compound, space group, theory, remark, density of states within about 0.4 eV of the Fermi level [states/eV per atom], spin polarisation near the Fermi level [%]
Li8VO6, R-3, DFT (LDA), doubtful, 0.241, 99.08